Computed values

HZO (HfZrO4) in Pc, no. 7, La_Hf defect, μ_tot(q = +2) = 3 μB, μ_tot(q = +1) = 2 μB | HSE (remark: the same atoms are lower as another defect; the spin is unsure; from an extrapolated curve; such values missed their lab check) | E(q = +2, R_eq of q = +1) − E(q = +2, R_eq of q = +2) 0.99 eV | Huang–Rhys factor in charge state +2, starting from the geometry of charge state +1 29
gaseous SnCl2(OiPr), name: dichloro(isopropoxo)tin | binary-encounter-Bethe (BEB) theory on G0W0 levels//ωB97X-D3(BJ) (remark: not checked against measurements) | electron-impact total ionization cross section (TICS) at 10 eV 0.0558 Å² | electron-impact total ionization cross section (TICS) at 12 eV 0.447 Å² | electron-impact total ionization cross section (TICS) at 15 eV 2.85 Å² | electron-impact total ionization cross section (TICS) at 20 eV 7.79 Å² | electron-impact total ionization cross section (TICS) at 30 eV 14.6 Å² | electron-impact total ionization cross section (TICS) at 50 eV 20.0 Å²
O3(ads) on Rh(111) (1.9 CH3C5H4/nm² preadsorbed), A = 1.57 nm² | rev-vdW-DF2 (remark: this method missed its lab check on clean surfaces; an adsorbed state may be short-lived; it may split as it lands) | energy of adsorption (negative = exothermic) -2.94 eV
IGZO (InGaZnO4) in P2/m, no. 10, W_In-N_O complex, Ga and Zn ordered in rows, charge +1, spin 1/2, on the In site with 6 O at a mean 2.19 Å and the O site with 1 Ga and 3 In at a mean 2.15 Å, about Cs symmetry, nucleus: O with 1 W at 2.02 Å, 1 Zn at 2.04 Å and 2 In at 2.22 to 2.23 Å, 2.02 Å from the atom with the most spin, mean of 2 alike | PBEsol on HSE06 geometries (remark: sensitive to the k-mesh; the sign means little, as η is near 1) | ¹⁷O quadrupolar coupling constant C_Q -0.88 MHz
the reaction Ir(EtCp)(chd)* + O* → Ir(EtCp)* + cyclo[CH(O)CHCH2CH2CHCH]* on Ir(111) precovered with 7.4 O per nm², 1.61 nm² cell, chd: 1,3-cyclohexadiene | RPBE//rev-vdW-DF2 (remark: includes a transfer of charge that depends on the cell, and is probably overstated; an adsorbed state may be short-lived; DFT didn't follow the whole path) | activation barrier with respect to the separately adsorbed reactants 2.20 eV
0°-aligned GaS bilayer with one layer shifting laterally from AbbA BccB to AbbA CaaC registry, anion sites in capitals, lowest plane first, at a biaxial strain of -2% | rev-vdW-DF2 (remark: not checked against measurements) | shear DW energy (FK model) 0.681 eV/nm | tensile domain-wall energy per unit length in the FK model 1.120 eV/nm | tensile domain wall width (Frenkel-Kontorova model) 7.54 nm
clean Ru(0001), C atom (bonded to N and 3 C; C-N 1.50 Å, C-C 1.52 to 1.53 Å) of intact adsorbed Mo(NtBu)2(NMe2)2, 0.63 nm⁻² coverage | r2SCAN+rVV10 (remark: partly dissociated, with a bond stretched by over 18%) | height z (z = 0 at the top heavy atom of the adsorbate-free surface) 3.0 Å
α-cristobalite SiO2(101) slab bearing 4.9 single silanols (≡Si-OH) per square nanometer of surface, band of the O-H stretch of hydrogen-bonded OH bonded to Hf and Si (one mode per cell) at the reacting site before the step O-HfCl3* + H2O2 → O-HfCl2(OOH)* + HCl (earlier: HfCl4 binds at O-H and loses Cl as HCl), simulation cell of 1.6 nm² | GGA-PBEsol | average length of the bonds undergoing the stretching vibration 0.998 Å
hydroxylated wurtzite ZnO(0001), with 5.6 bridging OH per nm², surface O atom (bonded to H and Zn, and to Sn of the adsorbate; donating an H bond to O; 0.5 Å above the adsorbate-free surface's top heavy atom) beside the adsorbed product of the step O-Sn(NMe2)3* + H2O → O-Sn(NMe2)2(OH)* + HNMe2 (earlier: Sn(NMe2)4 binds at O-H and loses NMe2 as HNMe2), coverage 0.92 per nm² | r2SCAN+rVV10 (remark: the slab has an unscreened polarization field; the product may have lower forms) | interatomic distance between bonded O and H atoms 0.98 Å | interatomic distance between bonded O and Zn atoms 2.01 Å | O–Sn bond length to the adsorbate 2.07 Å | H···O distance as donor D in D–H···O 1.89 Å
ZnEt2 adsorbed on GaAs(100)-(2×2), ending in As dimers with one H each, undissociated, 0.78 molecules/nm² | ωB97M-V//r2SCAN+rVV10 (remark: not checked against measurements) | adsorption energy, defined as E(adsorbate/surface) − E(surface) − E(free adsorbate) -0.76 eV
a-In–Ga–Zn–O with cation ratio In:Ga:Zn = 1:4:1, O atom (bonded to 3 Ga; 3.91 Å from the defect) at interstitial H (charge +1; as a hydroxyl; nearest metals Zn at 2.4 Å, Ga at 2.5 Å, Ga at 2.5 Å, In at 2.7 Å and In at 2.8 Å) | HSE06 on r2SCAN geometries (remark: such values missed their lab check; a learned potential made the glass; the sign means little, as η is near 1) | oxygen-17 quadrupolar coupling C_Q 3.13 MHz
monoclinic hafnium dioxide, W_Hf-Si_Hf complex, spin state with total moment 1 μB for defect charge +1 and 2 μB for defect charge 0, metastable form of the defect at charge +1 | HISS (remark: such barriers missed their lab check, and real ones can be far lower) | electron capture barrier E_b (classical, CCD, initial charge state q = +1) 0.83 eV | nonradiative electron capture barrier in the Marcus approximation, charge state +1 before capture 0.83 eV
Zr3Al in Pm-3m, no. 221, V_Al-N_i complex | GGA-PBEsol (remark: not checked against measurements; probably only metastable against splitting into two defects) | E_f − E_f,min for N sites, Zr-rich limit bounded by zero native defect formation energy 1.92 eV | E_f − E_f,min for N sites, Al-rich limit bounded by zero native defect formation energy 3.22 eV | formation energy relative to the most stable N site, at the midpoint of the chemical potential range 2.57 eV
gallium zinc oxide (amorphous, 5 Ga per 1 Zn), O atom (bonded to 2 Ga and 1 Zn; 2.01 Å from the defect) at interstitial H (charge -1; as a hydroxyl; nearest metals Ga at 2.5 Å, Ga at 2.8 Å, Ga at 2.8 Å, Ga at 2.8 Å and Zn at 3.2 Å) | LAK on r2SCAN geometries (remark: such values missed their lab check; a learned potential made the glass; metals trap two of the electrons) | oxygen-17 quadrupolar coupling C_Q 3.02 MHz
silicon nitride (Si3N4) in P6_3/m, no. 176, (11-21) surface, β-Si3N4-type structure, 13.8 Å slab, relaxed in the 1×1 cell, a corrugated cut whose sides interlock by 0.52 Å, with Si outermost on both sides, for the N atom 0.60 Å below the outermost atom | r²SCAN (remark: a lower structure may be missing; may depend on the slab's thickness) | out-of-plane displacement Δz from the bulk site (positive outward) -0.07 Å | displacement parallel to the surface from the ideal bulk site 0.82 Å | q_Bader -2.26 e | d_min(N-Si) 1.683 Å
InSb-I, Er substitutional on In | r2SCAN+rVV10 | Bader charge on Er for defect charge state q = 0 1.62 e
partially Br-exchanged AlN(10-10) (2.2 OH per nm² replaced by Br), originally with one OH on each top Al and one H on each top N, cell area 0.93 nm² | r2SCAN+rVV10 (remark: the starting surface has a lower form) | shift of the vacuum level from the unmodified surface, relative to the potential deep in the slab 0.65 eV
C on O's site with added H near the interface of amorphous Al2O3 on amorphous InGaZn4O7, 0.3 Å into the amorphous Al2O3 from interface 1 | r²SCAN (remark: one site in one model; includes a wider rearrangement of the stack; its depth differs with its charge; the passivant doesn't stay bonded at the defect; an unsure charge correction; not checked against measurements) | energy required to remove the H atom to a free neutral atom at fixed defect charge +6 2.53 eV
activated complex of the insertion SiBr4(g) + GeH2(g) → GeH2BrSiBr3(g), singlet reaction channel | ωB97X-D3(BJ) | bond-breaking Si···Br distance 2.27 Å | breaking-bond Si-Br MBO 1.00 | forming Si–Ge bond length 2.79 Å | Mayer bond order of the developing silicon–germanium bond 0.44 | forming Ge–Br bond length 2.64 Å | Mayer bond order of the developing germanium–bromine bond 0.43
additional silicon atom in the amorphous Ru46W28N26 matrix, starting positions at the largest voids, after relaxation, mean over sites | r²SCAN (remark: a learned potential made the glass) | electrons lost by Si at its resting site (Bader analysis) 1.03 e | atoms-in-molecules (AIM) volume of Si at its stable site 10.5 Å³ | magnetic moment of Si at its equilibrium site 0 Bohr magnetons | first-neighbour distance of the Si atom at its local energy minimum 2.06 Å
the aqueous reaction H2O + H16GeSi9 (SMILES [SiH2]1[SiH]2[SiH2][SiH]3[SiH2][SiH]1[SiH2][GeH]([SiH2]2)[SiH2]3) → H18GeOSi9 (SMILES O[SiH2][SiH]1[SiH2][SiH]2[SiH2][GeH2][SiH2][SiH]([SiH2]1)[SiH2]2), undissociated molecules at 1 mol/L in pure water, no explicit solvent | LC-ωPBE-D3(BJ)/SMD//B3LYP-D4 (remark: checked against only a few measurements) | Gibbs free energy of reaction at 25 °C -4.4 kJ/mol
gallium zinc oxide (amorphous, 1 Ga per 1 Zn), Zn atom (bonded to 4 O; 3.24 Å from the defect) at an O vacancy holding one H (charge -1; as H on metal; the missing O was bonded to 2 Ga and 2 Zn; nearest metals Ga at 1.7 Å, Zn at 2.1 Å, Ga at 2.3 Å, Zn at 2.4 Å and Zn at 2.8 Å) | r²SCAN (remark: such values missed their lab check; a learned potential made the glass; it may ionize in a larger cell; metals trap two of the electrons; the sign means little, as η is near 1) | ⁶⁷Zn quadrupole coupling constant (C_Q) -11.3 MHz | EFG asymmetry parameter η 0.91
polar orthorhombic (Pca21) ZrO2 with Mg on 3.12% of the cation sites, compensating vacancies on 1.56% of the O sites and uncompensated vacancies on 3.12% of the O sites, stress-free, one quasi-random Zr31MgO61 cell, single domain, axis 1 the long one and 3 along the polarization as counted from fluorite | HSE (remark: not checked against measurements) | C11 309 GPa | C22 379 GPa | C33 376 GPa | C23 122 GPa | C13 91 GPa | C12 118 GPa
Ag interface diffusion at the Cu(111) ∥ Ti(0001) CSL interface, 4:3 coincidence cell, rotation angle 30°, Ti strained by -0.6% and -0.6% | r²SCAN (remark: this method missed its lab check; an idealized interface) | excess energy of Ag on a substitutional site over the most favorable Ag configuration there 0.00 eV | energy of substitutional Ag paired with an Cu-site vacancy, relative to the lowest-energy Ag state there 0.56 eV